Calculated properties

PBEsol run on tetragonal CsO₂ finished: bulk resistivity × MFP, basal plane = 22.67 10⁻¹⁶ Ω m², bulk resistivity × MFP, c direction = 7.909 10⁻¹⁶ Ω m²
PET-OMat-S (machine-learned potential) run on Cu₄Si₂Te₅S (space group Cm, monoclinic) finished: isotropic shear modulus μ (Hill approximation) = 23.86 GPa, polycrystalline Young's modulus (Hill) = 62.53 GPa, maximum phonon frequency at Γ (simulation cell) = 347.5 cm-1, mixing energy relative to Cu₂SiS₃ and Cu₂SiTe₃ in the Imm2 structure = 37.05 meV atom⁻¹, ν (Hill average) = 0.310, longitudinal acoustic velocity (polycrystalline average) = 3.991 km s⁻¹
SevenNet-0 (machine-learned potential) run on Cs₃SO₄H (space group P4̄3m, cubic), in the unit cell of Cs₃SO₄F (remark: without LO-TO splitting) finished: highest phonon wavenumber at q = 0 (without LO–TO splitting) = 971 cm-1
PBEsol run on MgZnGe2As4 (space group Pc) (remark: without LO-TO splitting) finished: highest phonon wavenumber at q = 0 (without LO–TO splitting) = 301 cm-1